First-principles data

Within DFT (r2SCAN), NiPdAu5CdIn in P1 is found to have a calculated density of 14.95 g/cm³, an energy above the convex hull of competing phases of 82 meV/atom, a cohesive energy of 3.38 eV per atom and an electronic density of states at the Fermi level N(EF) of 0.34 per eV per atom.

Pt4Ni7Te in I4/mmm was studied in DFT (r2SCAN), where its calculated density equals 12.80 g/cm³, its energy above the convex hull of competing phases equals 43 meV/atom, its cohesive energy equals 4.90 eV per atom and its electronic density of states at the Fermi level N(EF) equals 0.97 per eV per atom.

Within r2SCAN+rVV10, EuSb11As12Te35I in Cm is found to have a calculated density of 6.07 g/cm³, an energy above the convex hull of competing phases of 34 meV/atom and a cohesive energy of 2.76 eV per atom.

Within r2SCAN+U+rVV10, W5Re2O22 in P-1 is found to have a calculated density of 6.97 g/cm³ and an energy above the convex hull of competing phases of 38 meV/atom.

Pd6YSr in P4/mmm was studied in DFT (r2SCAN), where its calculated density equals 9.46 g/cm³, its energy above the convex hull of competing phases equals 83 meV/atom, its cohesive energy equals 4.44 eV per atom and its electronic density of states at the Fermi level N(EF) equals 0.44 per eV per atom.

InMg2N in Pmmn was studied in DFT (r2SCAN), where its calculated density equals 4.43 g/cm³, its cohesive energy equals 3.21 eV per atom and its electronic density of states at the Fermi level N(EF) equals 0.18 per eV per atom.

Hf6Sc5N12 in Cmcm was studied in DFT (r2SCAN), where its calculated density equals 9.06 g/cm³, its energy above the convex hull of competing phases equals 14 meV/atom, its cohesive energy equals 7.09 eV per atom and its electronic density of states at the Fermi level N(EF) equals 0.13 per eV per atom.

Within r2SCAN+rVV10, ordered Rb0.5K0.5HgF3 in Pmc21 is found to have a calculated density of 6.11 g/cm³, an energy above the convex hull of competing phases of 8 meV/atom and a cohesive energy of 3.06 eV per atom.

RaCdSiTe4 in Ama2 was studied in r2SCAN+rVV10, where its calculated density equals 5.59 g/cm³, its energy above the convex hull of competing phases equals -6 meV/atom and its cohesive energy equals 3.34 eV per atom.

Within DFT (r2SCAN), PbY8Sc7O32 in Pm is found to have a calculated density of 5.04 g/cm³, an energy above the convex hull of competing phases of 92 meV/atom and a cohesive energy of 6.21 eV per atom.

Within DFT (r2SCAN), Co2MnV2Si in I41/amd is found to have a calculated density of 6.91 g/cm³, an energy above the convex hull of competing phases of 118 meV/atom, a cohesive energy of 4.74 eV per atom and an electronic density of states at the Fermi level N(EF) of 0.72 per eV per atom.

Within DFT (r2SCAN), MnIrSe in F-43m is found to have a calculated density of 10.25 g/cm³, an energy above the convex hull of competing phases of 503 meV/atom, a cohesive energy of 4.42 eV per atom and an electronic density of states at the Fermi level N(EF) of 0.47 per eV per atom.

orthorhombic chromium vanadate in Cmcm was studied in r2SCAN+U, where its calculated density equals 4.01 g/cm³ and its energy above the convex hull of competing phases equals -6 meV/atom.

Ta3CsSe3 in P63/m was studied in DFT (r2SCAN), where its calculated density equals 7.72 g/cm³, its energy above the convex hull of competing phases equals 189 meV/atom, its cohesive energy equals 5.32 eV per atom and its electronic density of states at the Fermi level N(EF) equals 0.04 per eV per atom.

Mo2Ba3O9 in R-3c was studied in r2SCAN+U, where its calculated density equals 6.01 g/cm³ and its energy above the convex hull of competing phases equals 7 meV/atom.

Within DFT (r2SCAN), Sn4Ga5Lu15 in Cmcm is found to have a calculated density of 9.56 g/cm³, an energy above the convex hull of competing phases of 0 meV/atom, a cohesive energy of 4.49 eV per atom and an electronic density of states at the Fermi level N(EF) of 0.46 per eV per atom.

Within DFT (r2SCAN), BiCu2Ni4Mo in I-4m2 is found to have a calculated density of 9.74 g/cm³, a cohesive energy of 4.25 eV per atom and an electronic density of states at the Fermi level N(EF) of 0.516 per eV per atom.

Mg15AgO16 in I4/mmm was studied in DFT (r2SCAN), where its calculated density equals 3.96 g/cm³, its energy above the convex hull of competing phases equals 43 meV/atom and its cohesive energy equals 5.07 eV per atom.

TlAu2Nb3C2 in P3m1 was studied in r2SCAN+rVV10, where its calculated density equals 12.15 g/cm³, its energy above the convex hull of competing phases equals 81 meV/atom, its cohesive energy equals 6.05 eV per atom and its electronic density of states at the Fermi level N(EF) equals 0.37 per eV per atom.

Zr2Se in P4/nmm was studied in r2SCAN+rVV10, where its calculated density equals 6.78 g/cm³, its energy above the convex hull of competing phases equals 84 meV/atom, its cohesive energy equals 5.89 eV per atom and its electronic density of states at the Fermi level N(EF) equals 0.48 per eV per atom.

hafnium(IV) nitride in Pnma was studied in DFT (r2SCAN), where its calculated density equals 12.00 g/cm³, its energy above the convex hull of competing phases equals 83 meV/atom and its cohesive energy equals 7.30 eV per atom. In experiments on Hf3N4 (cubic (c-Hf3N4), I-43d), the density is 13.06 g/cm³.

Within DFT (r2SCAN), AcVO4 in Pnma (no spin) is found to have a calculated density of 6.61 g/cm³ and a cohesive energy of 6.52 eV per atom.

Within DFT (r2SCAN), anatase titanium dioxide in I41/amd is found to have a calculated density of 3.88 g/cm³ and a cohesive energy of 6.78 eV per atom. When it is measured, the density is 3.895 g/cm³ (anatase, X-ray) and the cohesive energy is 6.5625 eV per atom (anatase, 0 K).

In2AlP3 in Cmc21 was studied in DFT (r2SCAN), where its calculated density equals 4.07 g/cm³, its energy above the convex hull of competing phases equals 4 meV/atom and its cohesive energy equals 3.59 eV per atom.

Within DFT (r2SCAN), Sc4Ta3C7 in R-3m is found to have a calculated density of 8.08 g/cm³, an energy above the convex hull of competing phases of 49 meV/atom, a cohesive energy of 7.41 eV per atom and an electronic density of states at the Fermi level N(EF) of 0.21 per eV per atom.

Ir5MnY2B2 in P4/mbm was studied in DFT (r2SCAN), where its calculated density equals 13.97 g/cm³, its cohesive energy equals 6.70 eV per atom and its electronic density of states at the Fermi level N(EF) equals 0.39 per eV per atom.

Within DFT (r2SCAN), Ir17Y6 in P-6m2 is found to have a calculated density of 15.32 g/cm³, an energy above the convex hull of competing phases of 23 meV/atom, a cohesive energy of 6.99 eV per atom and an electronic density of states at the Fermi level N(EF) of 0.78 per eV per atom.

Mn2Co3Al in Cmmm was studied in DFT (r2SCAN), where its calculated density equals 7.63 g/cm³, its energy above the convex hull of competing phases equals 35 meV/atom, its cohesive energy equals 4.30 eV per atom and its electronic density of states at the Fermi level N(EF) equals 0.36 per eV per atom.

ZrSc2Te4 in P21/m was studied in DFT (PBEsol), where its calculated density equals 6.14 g/cm³, its energy above the convex hull of competing phases equals 24 meV/atom and its electronic density of states at the Fermi level N(EF) equals 0.60 per eV per atom.

K2Ir2Pt2GaAs3 in C2 was studied in DFT (r2SCAN), where its calculated density equals 8.69 g/cm³, its energy above the convex hull of competing phases equals 113 meV/atom, its cohesive energy equals 4.36 eV per atom and its electronic density of states at the Fermi level N(EF) equals 0.28 per eV per atom.

Within r2SCAN+rVV10, Rh5InAs2 in Pbam is found to have a calculated density of 10.46 g/cm³, an energy above the convex hull of competing phases of 252 meV/atom, a cohesive energy of 5.01 eV per atom and an electronic density of states at the Fermi level N(EF) of 0.85 per eV per atom.

Within DFT (r2SCAN), AlCu4La in Cmmm is found to have a calculated density of 7.17 g/cm³, an energy above the convex hull of competing phases of -4 meV/atom, a cohesive energy of 4.13 eV per atom and an electronic density of states at the Fermi level N(EF) of 0.48 per eV per atom.